Calculated properties

At the r2SCAN level, Sn at the Σ3 (111)[1-10] symmetric tilt grain boundary in bcc Mo (1.45 solute atoms per nm²) (remark: this method missed its lab check) shows an impurity segregation energy at its preferred segregation site, relative to its preferred site in bulk molybdenum (negative if bound) of -1.13 eV.